Simulation summary

According to PET-OMAD-S (machine-learned potential), 2H-SiC(10-10) surface (P63mc, no. 186) (13.3 Å slab, dangling bonds saturated with H) has a surface formation energy with respect to the bulk and H2 molecules of -0.029 J/m².